At the PBEsol level, Mn4S5O3 (space group #6) (remark: not the ground state) shows a mean separation ⟨d⟩ between oxygen and its 3 closest neighbors of 1.928 angstrom and a mean separation ⟨d⟩ between sulfur and its 3 closest neighbors of 2.290 angstrom. According to r2SCAN, HfSnSO3 (space group #8) has a mean separation ⟨d⟩ between oxygen and its 3 closest neighbors of 2.114 angstrom and a mean separation ⟨d⟩ between sulfur and its 3 closest neighbors of 2.495 angstrom. According to PBE+D3(BJ), WMo2VO8 (space group Cm) has a mean separation ⟨d⟩ between oxygen and its 3 closest neighbors of 2.012 angstrom.